| Crystal | Space group | Method | Remark | Net moment [μB per atom] |
|---|---|---|---|---|
| Hg2CdZnS4 | I-42m | HSE06+D3 | - | 0.00 |
| Ag8 Cd3 Ga8 Pb1 S32 Zn12 | P1 | HSEsol | - | 0.00 |
| B1 In1 Nb2 | P63/mmc | r²SCAN+rVV10 | - | 0.00 |
| C7 Hf8 | Fm-3m | r2SCAN meta-GGA | - | 0.00 |
| Bi4 Nd5 Te1 | I4/m | r²SCAN+rVV10 | 4f moments left out | 0.00 |
| SrCa3O4 | Pm-3m | r2SCAN meta-GGA | - | 0.00 |
| Ba1 In5 Pt2 | Immm | r2SCAN meta-GGA | - | 0.00 |
| Al4CON2 | I-42m | r²SCAN+rVV10 | - | 0.00 |